DFT results

crystal; space group; theory; remark; highest phonon wavenumber at q = 0 (without LO–TO splitting) [cm⁻¹]
rhombohedral InGaN2; R3m; GFN1-xTB (tight binding); without LO-TO splitting; 465
cubic Mg4VN4; P-43m; MACE-MPA-0 (machine-learned potential); without LO-TO splitting; 578